Simulation summary

| formula | system | theory | remark | wavenumber ν̃ of the lowest of three localised fluorine vibrations in a static lattice [cm-1] | F vibrational frequency (second highest of three modes, frozen lattice) [cm-1] | largest of the three fluorine vibration frequencies in the rigid-lattice approximation [cm-1] |
|---|---|---|---|---|---|---|
| interstitial fluorine just below the aluminum-terminated (001) surface of θ-phase CuAl2 | 1.4 F atoms/nm², most stable site up to 2.15 Å deep | rev-vdW-DF2 | - | 202 | 209 | 463 |
| interstitial F atom in the subsurface layers of the Co/Si-terminated CoSi(100) slab | the most weakly bound atom of an adsorbed layer of 5.1 F atoms/nm² (4 per cell), with the others left on the surface, most stable site 2.15 to 4.3 Å deep | rev-vdW-DF2 | metastable, as a structure with a displaced host atom lies lower | 209 | 348 | 491 |